DFT results

* Li3MoO3F3 (R3), at 4.5 GPa: HSE06 hybrid DFT theoretical bandgap energy 5.68 eV
* Sn2AuPd2 (P-3m1, #164): WC (remark: without LO-TO splitting) ω_max(Γ) 179 cm⁻¹
* Mg2Cd4TeSSe4 (C2/m), -2.25% biaxial strain in the (001) plane: r2SCAN meta-GGA distance from Se to its farthest first-shell neighbor 2.878 Å, lattice strain perpendicular to the (001) planes 1.710 %
* ScHfIrPd (F-43m): mBEEF theoretical bandgap energy 0.00 eV
* AlNbN2 (P3m1, #156): r2SCAN meta-GGA formation energy from the elements -1.03 eV per atom
* BeLiP (P63/mmc, #194): DFT-LDA formation energy from the elements -0.07 eV per atom
* CaZrO3 (R3c): PET-OMAD-S (machine-learned potential) bulk elastic modulus 146 GPa; vs measured: CaZrO3 (GdFeO3-type perovskite, Pnma): bulk modulus 154 GPa (isothermal, from high-pressure compression)
* PdO2 (P63mc, #186): r2SCAN+D3(BJ) unit cell dimension a 3.056 Å, lattice parameter c 8.412 Å, crystal density 6.756 g/cc, mean NN distance 2.012 Å, min. Pd–1NN distance 2.012 Å, distance from Pd to its farthest first-shell neighbor 2.012 Å; vs measured: PdO2 (rutile, P42/mnm): density 7.44 g/cm³ (powder, pycnometric)